Formula	Space group	Case	Method	Remark	Result
zincblende indium monophosphide	F-43m, #216	nearest-neighbor P_In–Be_In pair, charge +1, Cs symmetry, local vibrational mode: the 11th highest of 14 found about its light atoms, mostly of atoms other than the defect's Be and P, in a phonon gap	DFT-r2SCAN	further local modes may be missing; the cell may be too small	fraction of the mode's kinetic energy on one P atom 2.28 Å from the defect P atom 0.32; fractional contribution to the mode kinetic energy from a P neighbour 2.29 Å away from the Be of the defect 0.13; kinetic energy distribution (KED) fraction for the Be atom in the defect 0.09; mode KE fraction on one P at 2.22 Å from defect Be (higher of 2 values) 0.09; lesser of the fractional contributions to the mode kinetic energy from the 2 P neighbours 2.22 Å away from the Be of the defect 0.08; fraction of the mode's kinetic energy on one P atom 2.29 Å from the defect P atom 0.05
zincblende Si0.5Ge0.5	-	nearest-neighbor O_i–F_i pair, an ordered alloy, charge +1, Cs symmetry, local vibrational mode: the 4th highest of 5, in a phonon gap	DFT-r2SCAN	-	fractional contribution to the mode kinetic energy from a Si neighbour 1.61 Å away from the O of the defect 0.38; kinetic energy distribution (KED) fraction for the F atom in the defect 0.26; fractional contribution to the mode kinetic energy from a Ge neighbour 1.84 Å away from the O of the defect 0.06; fractional contribution to the mode kinetic energy from a Ge neighbour 2.12 Å away from the F of the defect 0.05; normalised kinetic energy distribution (KED) weight of the Ge atom contributing more to the mode out of 2 nearby 0.05; normalised kinetic energy distribution (KED) weight of the Ge atom contributing less to the mode out of 2 nearby 0.05